SiH2I(ads) on CoSi2(111) (Si-term., 3.6 CO/nm² preadsorbed), surface cell area 1.12 nm² by rev-vdW-DF2 -> shortest bond from adsorbate Si to surface Co 2.28 Å, shortest bond from adsorbate Si to surface Si 2.70 Å, shortest bond from adsorbate I to surface Si 2.99 Å, Si-H bond length within the adsorbate 1.50 Å, Si-I bond length within the adsorbate 2.61 Å
amorphous In-Ga-Zn oxide (In:Ga:Zn = 5:1:6), metal with a share of the trapped electrons at an O vacancy holding one H (charge -1; with two electrons trapped on metals) by LAK ΔSCF on r2SCAN geometries (remark: not checked against measurements; a learned potential made the glass; without the cell's charged background, about 0.2 eV higher per unit of positive charge; most sites may ionize in a larger cell; most sites are probably less stable than at charge +1) -> core-level Ga 2p binding-energy shift (relative to its element's mean in the defect-free film, mean over 5 sites where that is Ga) -0.61 eV, core-level Ga 2p binding-energy shift (relative to its element's mean in the defect-free film, lowest of 5 sites where that is Ga) -0.91 eV, core-level Ga 2p binding-energy shift (relative to its element's mean in the defect-free film, highest of 5 sites where that is Ga) -0.23 eV, core-level Zn 2p binding-energy shift (relative to its element's mean in the defect-free film, mean over 11 sites where that is Zn) -0.19 eV, core-level Zn 2p binding-energy shift (relative to its element's mean in the defect-free film, lowest of 11 sites where that is Zn) -0.61 eV, core-level Zn 2p binding-energy shift (relative to its element's mean in the defect-free film, highest of 11 sites where that is Zn) 0.25 eV
otherwise H-passivated AlN(0001) slab with the 2×2 N-adatom structure, reaction OH* + H* → H2O(g) (recombinative desorption) at an adatom and the nearest rest atom (N-H and Al-OH), 1.00 nm² surface cell by rev-vdW-DF2//r2SCAN+rVV10 (remark: not checked against measurements; other bonds change too) -> reaction energy (to the separated products) 4.06 eV, reaction energy (to the adsorbed products, before desorption) 1.63 eV, desorption energy of the gaseous product 2.43 eV
wurtzite ZnO (P63mc), Sb on Zn's site, net spin 0 μB at charge +3 and 1 μB at charge +2, in a metastable form at charge +3 by HSE06 (remark: one charge is never the lowest (negative U); such energies were too low in their lab check) -> vertical photoionization energy (electron release from charge +2) 2.29 eV, vertical emission energy if radiative (hole capture at charge +2) 0.26 eV